[r2SCAN+rVV10] BaThS3 in Pnma: average volume per atom = 29.6 Å^3/atom
[hybrid DFT (HSE06)] O6 Re1 Sb1 in R-3, no. 148: calculated bandgap = 3.06 eV
[DFT (r2SCAN)] Ce1 Li2 P2 in P-3m1, no. 164, face: (0 0 1): mean surface energy of the equilibrium morphology = 0.54 J/m^2, Wulff area fraction of the main facet family = 61 %, equilibrium crystal shape (ECS) flatness = 1.78, elongation of the equilibrium crystal shape = 1, sphericity Ψ of the equilibrium particle shape = 0.80, energy of formation for a particle 5 nanometres in size = -1.047 eV atom⁻¹
[r2SCAN+rVV10] Au1 Cs2 Cu1 S2 in C2/m, no. 12, (110) facet: specific surface energy = 0.24 J/m^2